Computed values

| Compound | Symmetry | Case | Theory | Remark | ⁹¹Zr quadrupole coupling constant CQ [MHz] | EFG asymmetry parameter η |
|---|---|---|---|---|---|---|
| monoclinic ZrO2 | P21/c | Ga on Zr's site next to a vacancy of O, charge -2, spin 1/2, on the O site with 3 Zr at a mean 2.09 Å, about C1 symmetry, nucleus: Zr with 7 O at 2.04 to 2.27 Å, 3.46 Å from the atom with the most spin | HSE06 | not checked against measurements | -25.9 | 0.75 |